ωB97M-V//ωB97X-D3(BJ) predicts that gaseous Ru(NH2) (name: amidoruthenium) (remark: not checked against measurements; spin-contaminated) has an E(neutral) − E(anion) with both at the neutral equilibrium geometry of 0.68 eV.

HSE06 ΔSCF on r²SCAN+rVV10 geometries gives an N atom (in C9H24HfN3; bonded to 2 C and Hf, and to Hf of the surface; one of 2 alike) of the adsorbed product of the step Hf(NEtMe)4 → Hf(NEtMe)3* + NEtMe* on bare (1̄11) surface of monoclinic HfO₂ (coverage 0.76 per nm²) (remark: its lab check passed, but had no case like this; the product may have lower forms) a N 1s BE (vs. E_vac of the adsorbate-free surface, one-point calibration to experiment) of 403.38 eV.

PBE0-D3(BJ)//ωB97X-D3(BJ) predicts that the gas-phase dissociative electron attachment e⁻ + Ru(EtCp)Me(CO)2 → RuMe(CO)2 + EtCp⁻ (remark: not checked against measurements) has a thermodynamic threshold energy at 0 K of 2.49 eV.

r²SCAN gives a Ga atom (bonded to 4 O; 3.95 Å from the defect) at an O vacancy holding two H (charge 0; as two H on metals; the missing O was bonded to 1 In, 1 Ga and 1 Zn; nearest metals Ga at 2.0 Å, Zn at 2.2 Å, In at 2.2 Å, Ga at 3.0 Å and Zn at 3.7 Å) in amorphous InGaZnO4 of low density (4.75 g/cm³) (remark: not checked against measurements; a learned potential made the glass; with the core hole its sign may differ) an initial-state gallium 1s core-electron binding energy minus its mean value in the film without defects of -0.24 eV and an initial-state contribution to the Ga 1s binding energy shift, referenced to the same atom with no defect present of 0.01 eV.

rev-vdW-DF2//r²SCAN+rVV10 predicts that the reaction H(surface) + HCl(g) → Cl(surface) + H2(g) on Si₀.₅Ge₀.₅(100)-(2×1), initially with one H on each dimer atom, in which 3.3 H per nm² have been swapped for Cl (1.23 nm² cell) (remark: r2SCAN+rVV10 missed its lab check on metals; one random arrangement of the alloy) has a mean ΔE_rxn from zero up to this coverage of -0.85 eV and an interval-averaged reaction energy (coverage from 1.6/nm² to the current coverage) of -0.85 eV.

PBEsol on r²SCAN+rVV10 geometries predicts that rutile-phase TiO₂ containing 2 La and 1 Mo in place of Ti atoms per 8 formula units (lowest arrangement found, stress-free, space group P1, the ideal rutile cell's axes a ≤ b) (remark: this method missed its lab check; the rutile cell is partly reconstructed) has an aa component of the electronic dielectric tensor of 5.15, a high-frequency relative permittivity ε_∞ in the b direction of 5.07 and a high-frequency dielectric constant along c of 5.39.

PBEsol ΔSCF on r²SCAN+rVV10 geometries predicts that a C atom (bonded to 3 C) of gaseous toluene (isolated molecule) has a C 1s ionization potential (IP, relative to vacuum, aligned to one experimental line) of 290.49 eV and an E_B(C 1s) − E_B(C 1s of C bonded to 4 H in gas-phase CH₄) of -0.35 eV.

B2GP-PLYP-D3(BJ)//ωB97X-D3(BJ) predicts that the gas-phase dissociative electron attachment e⁻ + WCp(CO)2(NO) → W(CO)2(NO)⁻ + Cp (remark: not checked against measurements; a ground state's spin is unsure) has a thermodynamic threshold energy at 0 K of 4.59 eV.

binary-encounter-Bethe (BEB) theory on Hartree-Fock orbitals with an ωB97M-V threshold predicts that gaseous Si(GeH3)F3 (name: trifluoro(germyl)silane) (remark: not checked against measurements) has a total ionization cross section at an incident electron energy of 12 eV of 0.0408 Å², a total ionization cross section at an incident electron energy of 15 eV of 0.640 Å², a total ionization cross section at an incident electron energy of 20 eV of 2.06 Å², a total ionization cross section at an incident electron energy of 30 eV of 5.05 Å², a total ionization cross section at an incident electron energy of 50 eV of 7.75 Å² and a total ionization cross section at an incident electron energy of 70 eV of 8.60 Å².

r²SCAN predicts that gadolinium and scandium co-doped monoclinic HfO₂ (P21/c) on 3.12% and 3.12% of cation sites respectively, with 1.56% of O sites vacant for charge compensation (stress-free, one quasi-random Hf30GdScO63 cell) (remark: not checked against measurements) has a shortest lattice parameter of the pseudocubic cell of 5.131 angstrom, an intermediate-length cell edge in the pseudocubic setting of 5.194 angstrom and a length of the longest pseudocubic cell edge of 5.296 angstrom.

DFT-LDA gives rutile TiO2 with 1 Al for Ti and 1 Ta for Ti in 8 formula units (lowest arrangement found, (110) film clamped to the lattice of IrO2, space group Cm) (remark: not checked against measurements; for one orientation of the dopants) a strain energy referenced to the fully relaxed, stress-free cell of 155.5 meV per formula unit, an average in-plane stress σ_avg (> 0 for tension) of 9.9 GPa, an in-plane epitaxial strain applied through basal lattice constant a (positive for tension) of -2.44 % and an in-plane strain ε_∥ applied via c (> 0 for tension) of 7.20 %.

ωB97M-V//ωB97X-D3(BJ) predicts that bond cleavage in isolated TeCl(NH₂)⁻ giving TeCl + NH₂⁻ (remark: not checked against measurements) has a dissociation energy at 0 K of 3.15 eV.

r²SCAN+rVV10 on rescaled r²SCAN geometries gives interstitial F in AuAl2 in Fm-3m (most stable site, F taken from F2 gas) (remark: not checked against measurements) a solution energy E_sol excluding zero-point energy of -2.02 eV and a ΔE_sol (with r2SCAN ZPE correction) of -2.00 eV.

HSE06 + Boltzmann transport with a constant mean free path gives Ni₂Zn₃Ge in Fd3̄m, No. 227 (r2SCAN structure) (remark: the same calculation in r2SCAN missed its lab check) a 295 K Hall concentration (unsigned, from the mean Hall coefficient) of 2.91 ×10²² cm⁻³ and a Hall mobility μ_H at 295 K per nanometer of mean free path of 1.62 cm²/(V s).

r²SCAN+rVV10 gives a full inhibitor layer of 3-hexyne (bound by hexyne → C6H9* + ½ H2) on Cu(111) (clean surface) (1.48 nm² cell, 2.7 molecules per nm²) a diameter of the largest gap after removing the most weakly bound molecule of 3.4 angstrom, an A_vdW/A_surface, with A_vdW the area covered by the molecules' van der Waals spheres of 0.88, a maximum pinhole diameter of 2.2 angstrom and a ⟨z_top⟩ of the adsorbed molecules relative to the surface of 4.5 angstrom.

r²SCAN on HSE06 geometries predicts that a vacancy of As in zinc-blende GaAs in F-43m (charge +2, spin 1/2, about C3v symmetry, nucleus: As with 4 Ga at 2.41 to 2.48 Å, 2.41 Å from the atom with the most spin, mean of 3 alike) (remark: this charge is never the stable one; the isotropic part lacks core polarization; in a test radical the isotropic part was over 25% off the all-electron value) has a ⁷⁵As isotropic hfcc of 4.91 MHz and a ⁷⁵As anisotropic hyperfine constant b (A∥ = a + 2b) of 6.28 MHz.